crystal; functional; remark; separation work [J m⁻²]; adhesion work (no more than twice the surface energy of the metal) [J m⁻²]; contact angle θ [deg]
Zr-terminated CaZrO3(010) with a Na(110) overlayer; r²SCAN+rVV10; this method failed a lab check: a work of adhesion's change between two substrates; 0.77; 0.53; 0